{"compound": "TiCs2F4Cl2", "space_group": "C2/m", "system": "-1.6% isotropic strain within the (001) plane", "method": "DSH", "computed E_gap [eV]": 8.01}
{"compound": "WNiGa", "space_group": "P-62m", "method": "PBEsol", "computed E_gap [eV]": 0.00}